Formula  Space group  System  Theory  Remark  Result
ordered InP₀.₅Sb₀.₅  P3m1  Ge dopant on a P site, 1 in 9  hybrid DFT (HSE06)  -  density of states N(E) averaged over approximately EF ± 0.4 eV 0.127 states/eV per atom
La₃PdCu₃  Imm2  neutral Cu on the La site (12-fold site), 35-atom cell, from the pure elements  hybrid DFT (HSE06)  doubtful: it includes the strain energy of another functional's geometry  E_f 2.79 eV